First-principles data

At the r²SCAN+rVV10//rev-vdW-DF2 level, the H-transfer step from adsorbed CHNH to the Co(0001) surface, CHNH* → CNH* + H* (remark: not checked against measurements) shows a ΔE_rxn (species adsorbed separately) of 0.29 eV. According to RPBE//rev-vdW-DF2, the surface step Zn(C₂H₅)(acac)* → Zn(C₂H₅)* + acac* on the Rh(111) surface (acac: acetylacetonate) (remark: this method puts whole depositions too far uphill) has a ΔE_rxn (species adsorbed separately) of -0.28 eV. At the r²SCAN+rVV10//rev-vdW-DF2 level, Mo(PF₃)₆* → Mo(PF₃)₅* + PF₃* on Si-terminated tetragonal MoSi₂(112) (remark: this method puts whole depositions too far uphill) shows a ΔE_rxn (species adsorbed separately) of -0.14 eV. At the optB88-vdW//rev-vdW-DF2 level, the CH₂C* → CH₂* + C* step on the Al-terminated (001) facet of θ-CuAl₂ (remark: not checked against measurements) shows a ΔE_rxn (species adsorbed separately) of -0.18 eV. According to r²SCAN+rVV10, the reaction B2H6 → B2H5* + H* (opening one of the surface's Si-Si bonds) on Si(100)-(2×1), with one H on each dimer atom (1.18 nm² cell) (remark: not checked against measurements) has a ΔEr for forming the adsorbed products from the non-interacting reactants of 0.62 eV. According to rev-vdW-DF2, the reaction CH2C* → CHC* + H* on Mo(110) (remark: not checked against measurements) has a ΔE_rxn (species adsorbed separately) of -0.94 eV. At the optB88-vdW//rev-vdW-DF2 level, the decomposition of adsorbed SiH₂N(C(CH₃)(NCH₃))(CH₃) to adsorbed N,N'-dimethylacetamidinate and adsorbed SiH₂ over Si-terminated CoSi₂(111) (Me-amd: N,N'-dimethylacetamidinate) (remark: not checked against measurements) shows a ΔE_rxn (species adsorbed separately) of 0.35 eV. According to r²SCAN+rVV10//rev-vdW-DF2, the reaction Ir(C2H4)(Cp)* → Ir(Cp)* + C2H4* on Si-terminated IrSi(011) (axes b < a < c) (remark: this method puts whole depositions too far uphill) has a ΔE_rxn (species adsorbed separately) of -1.15 eV. At the r²SCAN+rVV10//rev-vdW-DF2 level, the reaction CH3C(C)CH2* + O* → CH3C(C)CH* + OH* on W(110) (remark: not checked against measurements) shows a ΔE_rxn (species adsorbed separately) of 0.64 eV. At the RPBE//rev-vdW-DF2 level, TiN(100), N/Ti-terminated: C₂H₂* → 2 CH* (remark: not checked against measurements) shows a ΔE_rxn (species adsorbed separately) of 1.18 eV. According to optB88-vdW//r²SCAN+rVV10, the reaction Ru(tmm)(CO)3 → Ru(tmm)(CO)2* + CO* (Ru(tmm)(CO)3 = tricarbonyl(trimethylenemethane)ruthenium) at a full inhibitor layer of iodoethane (bound by EtI → C2H5* + I*; 2.7 per nm²) on bare (111) face of copper (1.48 nm² cell) (remark: not checked against measurements) has a ΔEr for forming the adsorbed products from the non-interacting reactants of 0.12 eV. According to rev-vdW-DF2, Al(Me-amd)(CH₃)₂* → Al(Me-amd)(CH₃)* + CH₃* on the Al/Sc-terminated Al₃Sc(111) surface (Me-amd: N,N'-dimethylacetamidinate) (remark: this method puts whole depositions too far uphill) has a ΔE_rxn (species adsorbed separately) of -0.21 eV. At the r²SCAN+rVV10//rev-vdW-DF2 level, the reaction cyclo[C(CHCH3)CHCHCHCH]* → cyclo[C(CHCH2)CHCHCHCH]* + H* on Al-terminated RuAl(100) (remark: not checked against measurements) shows a ΔE_rxn (species adsorbed separately) of 0.76 eV. According to rev-vdW-DF2, the H-transfer step from adsorbed CH₃C(C)CC(CH₃)CHO to the Ru(10-11) surface, CH₃C(C)CC(CH₃)CHO* → CH₃C(C)CC(CH₃)CO* + H* (remark: not checked against measurements) has a ΔE_rxn (species adsorbed separately) of -0.50 eV. At the optB88-vdW//r²SCAN+rVV10 level, the reaction O-H* + Hf(NMe2)4 → O-Hf(NMe2)3* + HNMe2 (Hf(NMe2)4 = tetrakis(dimethylamido)hafnium) at a full inhibitor layer of pyrrole (bound by pyrrole + OH* → C4H4N* + H2O; 3.3 per nm²) on amorphous HfO₂ film surface with an areal OH density of 6.7/nm² (1.19 nm² cell) (remark: not checked against measurements; one patch of a glass that a learned potential made) shows a ΔEr for forming the adsorbed products from the non-interacting reactants of -0.52 eV and a ΔEr for non-interacting reactants going to non-interacting products of -1.08 eV. According to rev-vdW-DF2, the reaction Ti(C6H6)* → Ti* + C6H6* on Si-terminated TiSi(210) (axes b < c < a) (remark: this method puts whole depositions too far uphill) has a ΔE_rxn (species adsorbed separately) of 1.74 eV. At the RPBE//rev-vdW-DF2 level, the reaction SiClN(C(CH3)(NCH3))(CH3)* → Me-amd* + SiCl* on Sc/Si-terminated ScSi(010) (axes c < a < b) (Me-amd: N,N'-dimethylacetamidinate) (remark: not checked against measurements; the program warned about an electronic state; a bond is so stretched that an adsorbate may be little more than its pieces) shows a ΔE_rxn (species adsorbed separately) of -1.43 eV. At the PBE0-D3(BJ) on r²SCAN+rVV10 geometries level, the reaction Si-C + HF → Si-F + H-C of one molecule with one Si-C bond in amorphous SiBCN with 8% H (modelled as Si28B24N54C8H10) (at one 1.9 Å bond picked as typical, with the attacked Si bonded to 3 N and 1 C, and the leaving C to 2 B and 2 Si at angles of 99°, 107° and 119° to the bond) (remark: the same calculation in r2SCAN+rVV10 missed its lab check on reaction energies; the glass is a bond-switching model; other bonds change too; this glass's gap and easiest reactions may be those of defects; the molecule splits at another bond first) shows a reaction energy relative to the gas-phase molecule and the pristine glass (negative = exothermic) of -0.07 eV. According to RPBE//r²SCAN+rVV10, the reaction Cl* + H* → HCl(g) (recombinative desorption) at neighbouring atoms of two dimers in one row (Ge-Cl and Ge-H) on otherwise clean Ge(001)-2×1, with one Sn atom as the first atom's partner in its dimer (2.56 nm² cell) (remark: not checked against measurements) has a reaction energy ΔEr to the isolated products of 1.15 eV, a surface reaction energy excluding product desorption of 1.15 eV and a desorption energy of the volatile product of 0.01 eV. At the optB88-vdW//rev-vdW-DF2 level, the surface step cyclo[CH(SiCl₃)CHCHCHCH]* → cyclo[CH(SiCl₂)CHCHCHCH]* + Cl* on the Si-terminated C54-TiSi₂(111) surface (remark: not checked against measurements) shows a ΔE_rxn (species adsorbed separately) of -0.37 eV. At the RPBE//rev-vdW-DF2 level, scission of the bond between Al and N(CH₃)₂ in Al(N(CH₃)₂)2(acac)* giving Al(N(CH₃)₂)(acac)* + N(CH₃)₂* on the Al/Ni-terminated NiAl(110) slab (acac: acetylacetonate) (remark: this method puts whole depositions too far uphill) shows a ΔE_rxn (species adsorbed separately) of -0.14 eV. According to r²SCAN+rVV10, the reaction N-[C2H6ClSi]* + Hf(NMe2)4 → N-Hf(NMe2)3* + [C2H6ClSi]NMe2 (Hf(NMe2)4 = tetrakis(dimethylamido)hafnium) at a full inhibitor layer of dichlorodimethylsilane (bound by SiMe2Cl2 + H* → SiC2H6Cl* + HCl; 2.6 per nm²), less one molecule per cell, on amorphous Si3N4 with 4.3 NH2 and 4.3 NH per nm² (1.16 nm² cell) (remark: not checked against measurements; its edge-sharing tetrahedra may be unusually reactive; one patch of a glass that a learned potential made; the slab has a lower form) has a ΔEr for forming the adsorbed products from the non-interacting reactants of 1.56 eV and a ΔEr for non-interacting reactants going to non-interacting products of -0.14 eV. At the RPBE//rev-vdW-DF2 level, the reaction Ta((CH3)3CN)(N(CH3)2)(NH3)* → Ta((CH3)3CN)(N(CH3)2)* + NH3* on N-terminated ε-TaN(10-11) (remark: this method puts whole depositions too far uphill) shows a ΔE_rxn (species adsorbed separately) of -0.56 eV. According to rev-vdW-DF2//r²SCAN+rVV10, the etch step *NH + HBr(g) → Br (held as an anion, near the surface but with no covalent bond to it) + *NH-H (HBr splitting its H-Br bond) on GaN(10-10), with one OH on each top Ga and one H on each top N (0.99 nm² cell) (remark: not checked against measurements; other bonds change too) has an energy of reaction (infinitely separated reactants to product) of -0.98 eV.